DFT results

1. Cs₅F₄Cl in C2/m, monoclinic, point defect Hᵢ⁰, 30-atom cell: HSE maximum local spin moment 0.020 μ_B
2. TiNbMo₅ in Fmm2, orthorhombic: HSE calculated energy band gap 0.00 eV